Simulation summary

monoclinic PtPdNi₂Si₂Ge₂ (space group No. 6)
functional: SCAN
remark: doubtful: it includes the strain energy of another functional's geometry
formation enthalpy: -0.52 eV/atom

monoclinic molybdenum tungsten selenide (MoWSe₄) (space group No. 12), isolated sheet, layer number N = 1
functional: r2SCAN+SOC
remark: doubtful: it includes the strain energy of another functional's geometry
formation enthalpy: -0.65 eV/atom

monoclinic scandium aluminum indium nitride (Sc₃AlInN₅) (space group No. 8)
functional: PET-MAD-S 1.6 (machine-learned potential)
formation enthalpy: -1.55 eV/atom

rhombohedral rubidium lanthanum fluoride (RbLaF₄) (space group No. 166)
functional: PET-MAD-S 1.6+D3(BJ) (machine-learned potential)
formation enthalpy: -4.03 eV/atom

trigonal cadmium mercury beryllium sulfide (CdHgBe₂S₄) (space group No. 156)
functional: PET-MAD-S 1.6 (machine-learned potential)
formation enthalpy: -0.74 eV/atom

Nb2AsP (space group Pc)
functional: DFT (PBE)
formation enthalpy: -0.85 eV/atom

orthorhombic scandium indium gallium nitride (ScInGa₂N₄) (space group No. 74)
functional: PET-MAD-S 1.6 (machine-learned potential)
formation enthalpy: -0.60 eV/atom

monoclinic Cs₂H₄AsPO₈ (space group No. 6)
functional: r2SCAN+D3(BJ)
remark: doubtful: it includes the strain energy of another functional's geometry
formation enthalpy: -1.73 eV/atom

tetragonal cesium lead cadmium chloride (Cs₂PbCdCl₆) (space group No. 123)
functional: DFT (PBEsol)
formation enthalpy: -1.52 eV/atom

La2AlGaO6 (space group R-3)
functional: SevenNet-l3i5 (machine-learned potential)
formation enthalpy: -2.99 eV/atom

gamma-yttrium disilicate (space group No. 14)
functional: DFT (PBE)
remark: doubtful: it includes the strain energy of another functional's geometry
formation enthalpy: -3.25 eV/atom

tetragonal indium aluminum antimonide (InAlSb₂) (space group No. 122)
functional: PW91
remark: doubtful: it includes the strain energy of another functional's geometry
formation enthalpy: -0.17 eV/atom